First-principles data

Within r2SCAN meta-GGA, AgMgSe₂ (P4/mmm) is found to have a width of hyperbolic range of 0.00 eV and a mean interband ε2 from 800 to 2500 nm of 6.9.

Within r2SCAN meta-GGA, Y₃Ir₂In (P4/mmm) is found to have a width of hyperbolic range of 0.00 eV and a mean interband ε2 from 800 to 2500 nm of 32.

La2Ga7Al (P-4m2) was studied in r2SCAN meta-GGA, where its width of hyperbolic range equals 0.00 eV and its mean interband ε2 from 800 to 2500 nm equals 53.

Within r2SCAN meta-GGA, Lu4Ni13C4 (Cmmm) is found to have a width of hyperbolic range of 0.00 eV and a mean interband ε2 from 800 to 2500 nm of 39.

Within r2SCAN meta-GGA, Cu₄Zn₃ (R3̄) is found to have a width of hyperbolic range of 0.00 eV and a mean interband ε2 from 800 to 2500 nm of 2.5.

Sc₂Rh₅AgB₂ (P4/mbm) was studied in r2SCAN meta-GGA, where its width of hyperbolic range equals 0.00 eV and its mean interband ε2 from 800 to 2500 nm equals 27.

Within r2SCAN meta-GGA, Ba₂AgAuZn (P2₁/m) is found to have a width of hyperbolic range of 0.00 eV and a mean interband ε2 from 800 to 2500 nm of 37.

Within r2SCAN meta-GGA, Mg₃Al (Imm2) is found to have a width of hyperbolic range of 0.00 eV and a mean interband ε2 from 800 to 2500 nm of 79.

Pt₅GaSi (P4/mmm) was studied in r2SCAN meta-GGA, where its width of hyperbolic range equals 0.00 eV and its mean interband ε2 from 800 to 2500 nm equals 28.

Within r2SCAN meta-GGA, Cu₈As₂P (Immm) is found to have a width of hyperbolic range of 0.00 eV and a mean interband ε2 from 800 to 2500 nm of 36.

Mg2InGa5 (Pbam) was studied in r2SCAN meta-GGA, where its width of hyperbolic range equals 0.00 eV and its mean interband ε2 from 800 to 2500 nm equals 97.

Within r2SCAN meta-GGA, LaRh₅Ge₂ (Immm) is found to have a width of hyperbolic range of 0.00 eV and a mean interband ε2 from 800 to 2500 nm of 47.

Ni₆SiB₂ (Immm) was studied in r2SCAN meta-GGA, where its width of hyperbolic range equals 0.00 eV and its mean interband ε2 from 800 to 2500 nm equals 50.

Within r2SCAN meta-GGA, HoGa₃ (P6₃/mmc) is found to have a width of hyperbolic range of 0.00 eV and a mean interband ε2 from 800 to 2500 nm of 69.

Within r2SCAN meta-GGA, AgGa₃Al (Pmma) is found to have a width of hyperbolic range of 0.00 eV and a mean interband ε2 from 800 to 2500 nm of 86.

Ti₅Zn (P6̄2m) was studied in r2SCAN meta-GGA, where its width of hyperbolic range equals 0.00 eV and its mean interband ε2 from 800 to 2500 nm equals 52.